Q: What does ωB97M-V//ωB97X-D3(BJ) give for the gas-phase dissociation FeBr(CO)4⁻ → Fe(CO)4 + Br⁻ (remark: not checked against measurements; the double hybrid and the other functionals disagree; a ground state's spin is unsure)?
A: The dissociation energy at 0 K is 1.79 eV.

Q: What does r2SCAN + spin-orbit coupling + Boltzmann transport with a constant relaxation time give for NbNiTe5 [Cmcm] (r2SCAN structure, axes a < b < c) (remark: the same calculation in r2SCAN missed its lab check on Hall coefficients for a constant mean free path; without dispersion, so weakly bound layers or chains may lie too far apart; a component's sign depends on the scattering that is assumed; so anisotropic that a polycrystal's value can lie far from the mean)?
A: The ordinary weak-field Hall coefficient at 295 K (negative if electron-like) (field along a) is -41.4 ×10⁻¹⁰ m³/C, the ordinary weak-field Hall coefficient at 295 K (negative if electron-like) (field along b) is 7.04 ×10⁻¹⁰ m³/C, the ordinary weak-field Hall coefficient at 295 K (negative if electron-like) (field along c) is -4.41 ×10⁻¹⁰ m³/C and the ordinary weak-field Hall coefficient at 295 K (negative if electron-like) (averaged over directions) is -12.9 ×10⁻¹⁰ m³/C.

Task: estimate the ωB97M-V//ωB97X-D3(BJ) result for gaseous AsH2(OEt) (name: ethoxyarsine) (remark: not checked against measurements; the ion is at best metastable).
Answer: adiabatic electron affinity -0.38 eV and anion vertical detachment energy 0.81 eV

Task: estimate the CCSD(T)//ωB97X-D3(BJ) result for the gas-phase dissociation YMe → Y + CH3 (remark: not checked against measurements; an atom's spin-orbit lowering may be too small).
Answer: bond dissociation energy at 0 K 2.88 eV

Task: estimate the HSE06 ΔSCF on r2SCAN+rVV10 geometries result for a C atom (in a molecule with no bond to the surface; bonded to 2 H and 2 C; C-C 1.49 to 1.52 Å) of intact adsorbed butanal on (101) surface of α-cristobalite SiO2 with a single-silanol density of 4.9 nm⁻² (coverage 0.61 per nm²) (remark: its lab check passed, but had no case like this; at best metastable, as a reacted form is lower).
Answer: core-level C 1s binding energy (from the vacuum level of the adsorbate-free surface, calibrated to one measured line) 291.29 eV

Q: What does rev-vdW-DF2//r2SCAN+rVV10 give for CF4 adsorbed on clean Ge(100)-(2×2), primitive cell, buckled dimers (coverage 0.78 per nm², intact) (remark: the same calculation in r2SCAN+rVV10 missed its lab check)?
A: The adsorption energy (negative if bound) is -0.15 eV.

Q: What does r2SCAN+rVV10 give for Cu(100) with Pt on 1/4 of the lattice sites of the first layer (remark: the added element's arrangement is assumed)?
A: The d-band centre of top-layer Cu relative to the Fermi level is -2.41 eV and the d-band centre of top-layer Pt relative to the Fermi level is -2.50 eV.

Q: What does HSE06 + Boltzmann transport with a constant mean free path give for KCu2Se2 [I4/mmm] (r2SCAN structure) (remark: the same calculation in r2SCAN missed its lab check; so anisotropic that a polycrystal's value can lie far from the mean)?
A: The apparent carrier density from the size of the mean Hall coefficient at 295 K is 1.86 ×10²² cm⁻³ and the Hall mobility at 295 K per nm of mean free path is 1.35 cm²/(V s).

Q: What does r2SCAN+rVV10 give for the reaction O-H* + Ru(EtCp)2 → O-Ru(EtCp)* + EtCpH (Ru(EtCp)2 = bis(ethylcyclopentadienyl)ruthenium) at a full inhibitor layer of trimethoxy(propyl)silane (bound by Si(nPr)(OMe)3 + H* → SiC5H13O2* + CH4O; 2.5 per nm²), less one molecule per cell, on amorphous HfO2 with 6.7 OH per nm² (1.19 nm² cell) (remark: not checked against measurements; a surface atom is drawn up, over an unknown barrier; an unconfirmed saddle; one patch of a glass that a learned potential made)?
A: The transition-state energy (relative to the separated reactants) is 2.27 eV, the activation barrier (from the adsorbed state) is 3.29 eV and the shift of the transition-state energy by the inhibitor (inhibited less uninhibited surface, each at its best site) is 1.60 eV.

Task: estimate the CCSD(T)//ωB97X-D3(BJ) result for the gas-phase dissociative electron attachment e⁻ + GeMeI2 → GeI2⁻ + CH3 (remark: not checked against measurements).
Answer: thermochemical threshold energy at 0 K -0.48 eV

Q: What does ωB97X-D3(BJ) give for the gas-phase reaction Hf(CH3O)3Cp + cyclo[OSiH2OSiH2OSiH2] → Hf(OSiH2OSiH2OSiH2OCH3)(CH3O)2Cp (second reactant: a molecular model of a siloxane ring of three Si; surface modeled: silica)?
A: The Hf-O distance (reacting bond in the first reactant) is 1.94 Å, the Hf-O Mayer bond order (reacting bond in the first reactant) is 1.02, the Hirshfeld charge on the Hf in the first reactant is 0.73 e, the Si-O distance (reacting bond in the second reactant) is 1.64 Å, the Si-O Mayer bond order (reacting bond in the second reactant) is 1.11 and the Hirshfeld charge on the Si at the reaction site in the second reactant is 0.51 e.

Q: What does RPBE//PBE0-D3(BJ) give for the gas-phase reaction Al(N(CH3)2)Br2 → AlHBr2 + CH3NCH2 (remark: not checked against measurements)?
A: The reaction enthalpy at 298 K is 141.1 kJ/mol.

Q: What does rev-vdW-DF2 give for Ti3B4 [Immm]?
A: The highest phonon frequency, without LO-TO splitting is 831 cm-1, the zero-point energy is 0.088 eV/atom and the vibrational entropy at 298 K per mole of formula units is 82.1 J/(mol K).

Task: estimate the transition-state theory on rev-vdW-DF2//r2SCAN+rVV10 result for the reaction O-H* + Mo(NtBu)2(NMe2)2 → O-Mo(NtBu)(NHtBu)(NMe2)2* (Mo(NtBu)2(NMe2)2 = bis(tert-butylimido)bis(dimethylamido)molybdenum) on beta-Si3N4 (0001) with 6.0 OH and 6.0 NH groups per nm² (1.50 nm² cell, gas at 10 Pa) (remark: this method missed its lab check on sticking probabilities; a lower path may exist; the product can fall back, so it assumes a further step that takes 1 s; the slab has a lower form; with estimated vibrations).
Answer: log10 of the net rate per site in s⁻¹, ignoring competing reactions (150 °C) -6.7, log10 of the net rate per site in s⁻¹, ignoring competing reactions (250 °C) -8.8, log10 of the net rate per site in s⁻¹, ignoring competing reactions (350 °C) -10.3 and log10 of the net rate per site in s⁻¹, ignoring competing reactions (450 °C) -11.3

Q: What does r2SCAN+rVV10 give for Pbca ZrO2 doped with 6.25% Ge on the cation sublattice plus 3.12% uncompensated vacancies on the O sublattice (stress-free, one quasi-random Zr30Ge2O62 cell) (remark: not checked against measurements)?
A: The calculated band gap (counting any defect levels) is 2.88 eV.

Task: estimate the r2SCAN with semicore states result for an O atom (bonded to 2 In and 2 Zn at 2.00 to 2.15 Å) in InGaZnO4 (amorphous, low density, 4.75 g/cm³) (defect-free, quenched sample 6) (remark: such values missed their lab check; a learned potential made the glass).
Answer: quadrupole coupling C_Q of ¹⁷O -2.78 MHz